LiBe2P2 [P-3m1]
functional: DFT (r2SCAN)
net magnetization: 0.00 μB per atom

WReAl [P4/nmm]
functional: DFT (r2SCAN)
net magnetization: 0.00 μB per atom

Au3NbTe4 [P63/mmc]
functional: DFT (r2SCAN)
net magnetization: 0.00 μB per atom

HgHfF6 [I4/m]
functional: DFT (r2SCAN)
net magnetization: 0.00 μB per atom